Simulation summary

Calculations on ordered Cd$_{0.5}$Mg$_{0.5}$S$_{0.5}$Se$_{0.5}$ in Pmm2 with GGA-PBEsol yield an average volume per atom of 25 Å³/atom. With revTPSS, we obtain for TaWCr2P4 in Amm2 a N(E) within ~0.2 eV of E$_{F}$ of 0.412 states/eV per atom. Calculations on ordered Sn$_{0.25}$Ge$_{0.5}$Si$_{0.25}$O$_{2}$ in P3 with GGA-PBEsol yield an electron effective mass of 0.71 mₑ. With GGA-PBEsol, we obtain for ordered Mg$_{0.5}$Zn$_{0.5}$Se in R$\bar{3}$m (+2% uniaxial strain along [0001]) a lowest Γ-point phonon frequency excluding acoustic modes (imaginary reported as negative) of 55.69 cm⁻¹. Calculations on ordered Mg$_{0.5}$Cd$_{0.5}$Se$_{0.5}$Te$_{0.5}$ in P3m1 with PET-MAD-S 1.6 (machine-learned potential) yield an elastic tensor component C$_{44}$ of 10.88 GPa, a Poisson's ratio (Hill) of 0.352, a v$_{L}$ (polycrystal) of 3.550 km/s, a transverse sound velocity v$_{t}$ of the polycrystalline aggregate of 1.697 km/s and a Debye characteristic temperature from elastic data of 180.8 K. With GGA-PBEsol, we obtain for pyrochlore cadmium pyroniobate (remark: doubtful) a directionally averaged hole effective mass (harmonic mean) of 1.727 mₑ. Calculations on HfTiO4 in I-4m2 with SevenNet-l3i5 (machine-learned potential) yield an average volume per atom of 13 Å³/atom. With GGA-PBEsol, we obtain for LaCN in C2/m (remark: doubtful: the cell isn't fully relaxed) a formation enthalpy of -0.5 eV/atom.